compound; symmetry; system; functional; remark; calculated band gap [eV]; measured
NbSn2PtS8; P2/m, #10; -; r2SCAN+rVV10; -; 0.00; -
InGa3Al3As7; R3m; -; MS1; -; 0.66; -
TiAu6Sn; C2/m, #12; -; MS-PBEl; -; 0.00; -
Ta3Rh5; Cmmm, #65; -; revTPSS; -; 0.00; -
Pd3Cu2; R-3m, #166; -; HSE12; -; 0.00; -
C6H6N2O2Te; P-1; at 2 GPa; DSH; -; 3.82; -
Sc2MoS; R-3m, #166; -; HSE06; -; 0.00; -
Ti4AgAl5; P4/mmm; +0.8% uniaxial strain along [001]; HSE06; -; 0.00; -
AgSnTlS3; Cmcm, #63; +0.8% biaxial strain in the (001) plane; vdW-DF-cx; -; 0.37; -
Pd2NiSn4; R-3m, #166; -; r2SCAN+rVV10; -; 0.00; -
SbOBr; P4/nmm; -; rev-vdW-DF2; -; 1.50; -
C6H16ClN; P31c, #159; at 1 GPa; r2SCAN+D3(BJ); -; 6.51; -
MnFe; Cmmm, #65; +2.4% biaxial strain in the (010) plane, other dimensions held; HSE12s; -; 0.00; -
FePt4Ni2Pd; Pm, #6; on the lattice of FeCo4Ni2Pd; AM05; -; 0.00; -
manganese diselenide (MnSe2); P-3m1, #164; -; HSE06; -; 0.00; -
Sc5SiTe4; I4/m, #87; -; HSE06; -; 0.00; -
Lu6Se5; C2/m, #12; -; HSE06; -; 0.00; -
PbSnBi2; Fm-3m; -; PBEsol; -; 0.00; -
Mg3Hg4Se2Te5; R3m, #160; at 6 GPa; PBEsol; -; 0.00; -
MgHg2S3; Cc, #9; -; HSE06; -; 1.64; -
common salt (NaCl); R3m, #160; +3% biaxial strain in the (11-20) plane; HSE06; -; 6.17; unstrained NaCl (Fm-3m): band gap = 8.8 eV (single crystal, approximate, from Wannier-Mott exciton series limit)
SnIn4Se7; P-3m1; -; HSE06; -; 0.00; -
Cs2BaCdAs2; C2, #5; -; HSE06; -; 1.04; -
ReVS4; R3m, #160; -; PBEsol+DMFT; -; 0.00; -
NaAlSe2; I-42d, #122; +0.8% uniaxial strain along [110]; HSE06; -; 3.68; -
tungsten tetrabromide oxide (WOBr4); I4, #79; -; B3PW91; -; 2.14; -
LiY2RuO6; C2/m, #12; at 20 GPa; HSE06; -; 1.95; -
WOBr2I2; P1, #1; -; M05-2X; -; 3.15; -
SnPt2S2Se4; P3m1, #156; -; HSE06; doubtful; 0.24; -
BiGaSeO6; P312; -; HSE06; doubtful: two programs disagree under PBEsol; 3.13; -
Sc2FeGa4Sn2; I4/mmm, #139; -; r2SCAN+SOC; -; 0.00; -
YGe3; Cmcm, #63; at 2 GPa; r2SCAN+D3(BJ)-ATM; -; 0.00; -